Computed values

Crystal & Symmetry & Case & Method & Result \\
\hline
InZrHf2B4 & #156 & spin-orbit: if heavy & the Boltzmann equation for a metal (on r2SCAN's electron-phonon coupling, with PBEsol's spin-orbit correction) & r2SCAN electron-phonon resistivity at 300 K, SOC-corrected where applicable 24.79 μΩ cm; phonon contribution to the resistivity at T = 300 K along the best-conducting axis 19.09 μΩ cm; ratio of the resistivity along the least conductive direction to that along the most conductive 3.22; r2SCAN electron mean free path at 300 K, including any spin-orbit correction 9.8 nm; Drude relaxation time at 300 K (r2SCAN, with any spin-orbit correction) 17.1 fs; line resistivity at 8 nm linewidth and 300 K (square cross-section, r2SCAN with any spin-orbit coupling correction) 33.2 μΩ cm \\
Ni3CdGaGe & P-6m2 & spin-orbit: if heavy & phonons alone in r2SCAN, at 300 K & r2SCAN electron-phonon resistivity at 300 K, SOC-corrected where applicable 13.35 μΩ cm; r2SCAN electron mean free path at 300 K, including any spin-orbit correction 8.1 nm \\
HfScB4 & #51 & spin-orbit: if heavy & the Boltzmann equation for a metal (on r2SCAN's electron-phonon coupling, with PBEsol's spin-orbit correction) & r2SCAN electron-phonon resistivity at 300 K, SOC-corrected where applicable 10.49 μΩ cm; phonon contribution to the resistivity at T = 300 K along the best-conducting axis 9.01 μΩ cm; ratio of the resistivity along the least conductive direction to that along the most conductive 1.30; r2SCAN electron mean free path at 300 K, including any spin-orbit correction 17.0 nm; Drude relaxation time at 300 K (r2SCAN, with any spin-orbit correction) 23.6 fs; line resistivity at 8 nm linewidth and 300 K (square cross-section, r2SCAN with any spin-orbit coupling correction) 20.9 μΩ cm \\
tetragonal CrB & #141 & spin-orbit: if heavy & phonons alone in r2SCAN, at 300 K & r2SCAN electron-phonon resistivity at 300 K, SOC-corrected where applicable 14.16 μΩ cm; r2SCAN electron mean free path at 300 K, including any spin-orbit correction 7.1 nm \\
In4Rh3Ru & #229 & spin-orbit: if heavy & phonons alone in r2SCAN, at 300 K & r2SCAN electron-phonon resistivity at 300 K, SOC-corrected where applicable 3.81 μΩ cm; r2SCAN electron mean free path at 300 K, including any spin-orbit correction 68.7 nm \\
Nb3Mo2Ru2Ga2 & I4/mmm & spin-orbit: if heavy & phonons alone in r2SCAN, at 300 K & r2SCAN electron-phonon resistivity at 300 K, SOC-corrected where applicable 28.19 μΩ cm; r2SCAN electron mean free path at 300 K, including any spin-orbit correction 8.1 nm \\
Y4AsSe3 & #194 & spin-orbit: if heavy & phonons alone in r2SCAN, at 300 K & r2SCAN electron-phonon resistivity at 300 K, SOC-corrected where applicable 31.55 μΩ cm; r2SCAN electron mean free path at 300 K, including any spin-orbit correction 8.1 nm \\
In3Au2Cs & #166 & spin-orbit: if heavy & the Boltzmann equation for a metal (on r2SCAN's electron-phonon coupling, with PBEsol's spin-orbit correction) & r2SCAN electron-phonon resistivity at 300 K, SOC-corrected where applicable 29.14 μΩ cm; phonon contribution to the resistivity at T = 300 K along the best-conducting axis 19.53 μΩ cm; ratio of the resistivity along the least conductive direction to that along the most conductive 96.71; r2SCAN electron mean free path at 300 K, including any spin-orbit correction 10.0 nm; Drude relaxation time at 300 K (r2SCAN, with any spin-orbit correction) 12.6 fs; line resistivity at 8 nm linewidth and 300 K (square cross-section, r2SCAN with any spin-orbit coupling correction) 35.6 μΩ cm \\
Mo3Ta & #129 & spin-orbit: if heavy & the Boltzmann equation for a metal (on r2SCAN's electron-phonon coupling, with PBEsol's spin-orbit correction) & r2SCAN electron-phonon resistivity at 300 K, SOC-corrected where applicable 5.25 μΩ cm; electrical resistivity due to phonon scattering at 300 K in the direction of highest conductivity (r²SCAN plus any spin-orbit coupling correction) 4.72 μΩ cm; resistivity anisotropy ρ_max/ρ_min (r2SCAN, with any spin-orbit correction) 1.44; r2SCAN electron mean free path at 300 K, including any spin-orbit correction 22.2 nm; Drude relaxation time at 300 K (r2SCAN, with any spin-orbit correction) 23.7 fs; line resistivity at 8 nm linewidth and 300 K (square cross-section, r2SCAN with any spin-orbit coupling correction) 18.0 μΩ cm \\
Ca2Lu3N4 & R-3m & spin-orbit: if heavy & the Boltzmann equation for a metal (on r2SCAN's electron-phonon coupling, with PBEsol's spin-orbit correction) & r2SCAN electron-phonon resistivity at 300 K, SOC-corrected where applicable 9.76 μΩ cm; electrical resistivity due to phonon scattering at 300 K in the direction of highest conductivity (r²SCAN plus any spin-orbit coupling correction) 6.52 μΩ cm; resistivity anisotropy ρ_max/ρ_min (r2SCAN, with any spin-orbit correction) 193.83; r2SCAN electron mean free path at 300 K, including any spin-orbit correction 73.5 nm; Drude relaxation time at 300 K (r2SCAN, with any spin-orbit correction) 130.6 fs; line resistivity at 8 nm linewidth and 300 K (square cross-section, r2SCAN with any spin-orbit coupling correction) 36.4 μΩ cm \\
rock-salt ScSb & #225 & spin-orbit: if heavy & the Boltzmann equation for a metal (on r2SCAN's electron-phonon coupling, with PBEsol's spin-orbit correction) & r2SCAN electron-phonon resistivity at 300 K, SOC-corrected where applicable 17.91 μΩ cm; electrical resistivity due to phonon scattering at 300 K in the direction of highest conductivity (r²SCAN plus any spin-orbit coupling correction) 17.91 μΩ cm; resistivity anisotropy ρ_max/ρ_min (r2SCAN, with any spin-orbit correction) 1.00; r2SCAN electron mean free path at 300 K, including any spin-orbit correction 28.2 nm; Drude relaxation time at 300 K (r2SCAN, with any spin-orbit correction) 41.0 fs; line resistivity at 8 nm linewidth and 300 K (square cross-section, r2SCAN with any spin-orbit coupling correction) 65.5 μΩ cm \\
Sc2AsS & #166 & spin-orbit: if heavy & phonons alone in r2SCAN, at 300 K & r2SCAN electron-phonon resistivity at 300 K, SOC-corrected where applicable 18.29 μΩ cm; r2SCAN electron mean free path at 300 K, including any spin-orbit correction 8.0 nm \\
BiInLaSb & #11 & spin-orbit: if heavy & the Boltzmann equation for a metal (on r2SCAN's electron-phonon coupling, with PBEsol's spin-orbit correction) & r2SCAN electron-phonon resistivity at 300 K, SOC-corrected where applicable 41.55 μΩ cm; phonon contribution to the resistivity at T = 300 K along the best-conducting axis 27.80 μΩ cm; ratio of the resistivity along the least conductive direction to that along the most conductive 10.77; r2SCAN electron mean free path at 300 K, including any spin-orbit correction 8.3 nm; Drude relaxation time at 300 K (r2SCAN, with any spin-orbit correction) 10.6 fs; line resistivity at 8 nm linewidth and 300 K (square cross-section, r2SCAN with any spin-orbit coupling correction) 61.3 μΩ cm \\
Be4AsTe3 & #121 & spin-orbit: if heavy & the Boltzmann equation for a metal (on r2SCAN's electron-phonon coupling, with PBEsol's spin-orbit correction) & r2SCAN electron-phonon resistivity at 300 K, SOC-corrected where applicable 40.61 μΩ cm; electrical resistivity due to phonon scattering at 300 K in the direction of highest conductivity (r²SCAN plus any spin-orbit coupling correction) 40.48 μΩ cm; resistivity anisotropy ρ_max/ρ_min (r2SCAN, with any spin-orbit correction) 1.00; r2SCAN electron mean free path at 300 K, including any spin-orbit correction 6.6 nm; electron mean free time in the Drude model at 300 K 10.7 fs; line resistivity at 8 nm linewidth and 300 K (square cross-section, r2SCAN with any spin-orbit coupling correction) 61.2 μΩ cm \\
TiSiS & #129 & spin-orbit: if heavy & phonons alone in r2SCAN, at 300 K & r2SCAN electron-phonon resistivity at 300 K, SOC-corrected where applicable 28.84 μΩ cm; r2SCAN electron mean free path at 300 K, including any spin-orbit correction 13.2 nm \\
GaZn2Pt3 & #47 & spin-orbit: if heavy & the Boltzmann equation for a metal (on r2SCAN's electron-phonon coupling, with PBEsol's spin-orbit correction) & r2SCAN electron-phonon resistivity at 300 K, SOC-corrected where applicable 6.82 μΩ cm; phonon contribution to the resistivity at T = 300 K along the best-conducting axis 4.93 μΩ cm; ratio of the resistivity along the least conductive direction to that along the most conductive 1.72; r2SCAN electron mean free path at 300 K, including any spin-orbit correction 22.8 nm; Drude relaxation time at 300 K (r2SCAN, with any spin-orbit correction) 16.4 fs; line resistivity at 8 nm linewidth and 300 K (square cross-section, r2SCAN with any spin-orbit coupling correction) 13.9 μΩ cm \\
Mg8GeSb & Pmmm & spin-orbit: if heavy & the Boltzmann equation for a metal (on r2SCAN's electron-phonon coupling, with PBEsol's spin-orbit correction) & r2SCAN electron-phonon resistivity at 300 K, SOC-corrected where applicable 11.82 μΩ cm; phonon contribution to the resistivity at T = 300 K along the best-conducting axis 10.84 μΩ cm; ratio of the resistivity along the least conductive direction to that along the most conductive 1.17; r2SCAN electron mean free path at 300 K, including any spin-orbit correction 14.8 nm; Drude relaxation time at 300 K (r2SCAN, with any spin-orbit correction) 14.9 fs; line resistivity at 8 nm linewidth and 300 K (square cross-section, r2SCAN with any spin-orbit coupling correction) 22.6 μΩ cm \\
Nb4As3Se & #187 & spin-orbit: if heavy & phonons alone in r2SCAN, at 300 K & r2SCAN electron-phonon resistivity at 300 K, SOC-corrected where applicable 24.60 μΩ cm; r2SCAN electron mean free path at 300 K, including any spin-orbit correction 10.4 nm \\
AlScSi & #63 & spin-orbit: if heavy & phonons alone in r2SCAN, at 300 K & r2SCAN electron-phonon resistivity at 300 K, SOC-corrected where applicable 13.12 μΩ cm; r2SCAN electron mean free path at 300 K, including any spin-orbit correction 10.9 nm \\
Au2Ag3K & #191 & spin-orbit: if heavy & the Boltzmann equation for a metal (on r2SCAN's electron-phonon coupling, with PBEsol's spin-orbit correction) & r2SCAN electron-phonon resistivity at 300 K, SOC-corrected where applicable 8.35 μΩ cm; electrical resistivity due to phonon scattering at 300 K in the direction of highest conductivity (r²SCAN plus any spin-orbit coupling correction) 4.55 μΩ cm; resistivity anisotropy ρ_max/ρ_min (r2SCAN, with any spin-orbit correction) 3.15; r2SCAN electron mean free path at 300 K, including any spin-orbit correction 19.7 nm; electron mean free time in the Drude model at 300 K 17.1 fs; line resistivity at 8 nm linewidth and 300 K (square cross-section, r2SCAN with any spin-orbit coupling correction) 13.9 μΩ cm \\
Ga3Zn2Rh4 & #139 & spin-orbit: if heavy & phonons alone in r2SCAN, at 300 K & r2SCAN electron-phonon resistivity at 300 K, SOC-corrected where applicable 9.42 μΩ cm; r2SCAN electron mean free path at 300 K, including any spin-orbit correction 27.4 nm \\
BaZnSnAs & I4/mmm & spin-orbit: if heavy & the Boltzmann equation for a metal (on r2SCAN's electron-phonon coupling, with PBEsol's spin-orbit correction) & r2SCAN electron-phonon resistivity at 300 K, SOC-corrected where applicable 36.34 μΩ cm; phonon contribution to the resistivity at T = 300 K along the best-conducting axis 24.39 μΩ cm; ratio of the resistivity along the least conductive direction to that along the most conductive 72.98; r2SCAN electron mean free path at 300 K, including any spin-orbit correction 7.2 nm; Drude relaxation time at 300 K (r2SCAN, with any spin-orbit correction) 6.8 fs; line resistivity at 8 nm linewidth and 300 K (square cross-section, r2SCAN with any spin-orbit coupling correction) 41.5 μΩ cm \\
purple plague (Al2Au) & - & spin-orbit: if heavy & the Boltzmann equation for a metal (on r2SCAN's electron-phonon coupling, with PBEsol's spin-orbit correction) & r2SCAN electron-phonon resistivity at 300 K, SOC-corrected where applicable 7.16 μΩ cm; electrical resistivity due to phonon scattering at 300 K in the direction of highest conductivity (r²SCAN plus any spin-orbit coupling correction) 7.16 μΩ cm; resistivity anisotropy ρ_max/ρ_min (r2SCAN, with any spin-orbit correction) 1.00; r2SCAN electron mean free path at 300 K, including any spin-orbit correction 16.8 nm; Drude relaxation time at 300 K (r2SCAN, with any spin-orbit correction) 13.8 fs; line resistivity at 8 nm linewidth and 300 K (square cross-section, r2SCAN with any spin-orbit coupling correction) 17.5 μΩ cm \\
TlHf2C & #194 & spin-orbit: if heavy & the Boltzmann equation for a metal (on r2SCAN's electron-phonon coupling, with PBEsol's spin-orbit correction) & r2SCAN electron-phonon resistivity at 300 K, SOC-corrected where applicable 13.02 μΩ cm; electrical resistivity due to phonon scattering at 300 K in the direction of highest conductivity (r²SCAN plus any spin-orbit coupling correction) 9.19 μΩ cm; resistivity anisotropy ρ_max/ρ_min (r2SCAN, with any spin-orbit correction) 8.51; r2SCAN electron mean free path at 300 K, including any spin-orbit correction 17.5 nm; electron mean free time in the Drude model at 300 K 23.3 fs; line resistivity at 8 nm linewidth and 300 K (square cross-section, r2SCAN with any spin-orbit coupling correction) 19.9 μΩ cm \\
Sc2NS & #194 & spin-orbit: if heavy & phonons alone in r2SCAN, at 300 K & r2SCAN electron-phonon resistivity at 300 K, SOC-corrected where applicable 26.87 μΩ cm; r2SCAN electron mean free path at 300 K, including any spin-orbit correction 5.9 nm \\
Zr2CH2 & #164 & spin-orbit: if heavy & phonons alone in r2SCAN, at 300 K & r2SCAN electron-phonon resistivity at 300 K, SOC-corrected where applicable 8.04 μΩ cm; r2SCAN electron mean free path at 300 K, including any spin-orbit correction 26.6 nm \\
Al8Cd5Mg3Ac4 & #115 & spin-orbit: if heavy & the Boltzmann equation for a metal (on r2SCAN's electron-phonon coupling, with PBEsol's spin-orbit correction) & r2SCAN electron-phonon resistivity at 300 K, SOC-corrected where applicable 17.36 μΩ cm; electrical resistivity due to phonon scattering at 300 K in the direction of highest conductivity (r²SCAN plus any spin-orbit coupling correction) 14.47 μΩ cm; resistivity anisotropy ρ_max/ρ_min (r2SCAN, with any spin-orbit correction) 2.00; r2SCAN electron mean free path at 300 K, including any spin-orbit correction 15.1 nm; electron mean free time in the Drude model at 300 K 18.3 fs; line resistivity at 8 nm linewidth and 300 K (square cross-section, r2SCAN with any spin-orbit coupling correction) 41.2 μΩ cm \\
AlZn2Rh3 & #164 & spin-orbit: if heavy & phonons alone in r2SCAN, at 300 K & r2SCAN electron-phonon resistivity at 300 K, SOC-corrected where applicable 3.66 μΩ cm; r2SCAN electron mean free path at 300 K, including any spin-orbit correction 27.7 nm \\
ZrN & #194 & spin-orbit: if heavy & phonons alone in r2SCAN, at 300 K & r2SCAN electron-phonon resistivity at 300 K, SOC-corrected where applicable 30.76 μΩ cm; r2SCAN electron mean free path at 300 K, including any spin-orbit correction 17.4 nm \\
Sc3YB8 & #191 & spin-orbit: if heavy & phonons alone in r2SCAN, at 300 K & r2SCAN electron-phonon resistivity at 300 K, SOC-corrected where applicable 10.89 μΩ cm; r2SCAN electron mean free path at 300 K, including any spin-orbit correction 11.8 nm \\
PdPtZn2 & P4/mmm & spin-orbit: if heavy & the Boltzmann equation for a metal (on r2SCAN's electron-phonon coupling, with PBEsol's spin-orbit correction) & r2SCAN electron-phonon resistivity at 300 K, SOC-corrected where applicable 3.90 μΩ cm; electrical resistivity due to phonon scattering at 300 K in the direction of highest conductivity (r²SCAN plus any spin-orbit coupling correction) 2.96 μΩ cm; resistivity anisotropy ρ_max/ρ_min (r2SCAN, with any spin-orbit correction) 1.57; r2SCAN electron mean free path at 300 K, including any spin-orbit correction 32.6 nm; Drude relaxation time at 300 K (r2SCAN, with any spin-orbit correction) 25.1 fs; line resistivity at 8 nm linewidth and 300 K (square cross-section, r2SCAN with any spin-orbit coupling correction) 13.5 μΩ cm \\
SrLa2Si2S2 & R-3m & spin-orbit: if heavy & phonons alone in r2SCAN, at 300 K & r2SCAN electron-phonon resistivity at 300 K, SOC-corrected where applicable 34.26 μΩ cm; r2SCAN electron mean free path at 300 K, including any spin-orbit correction 8.8 nm \\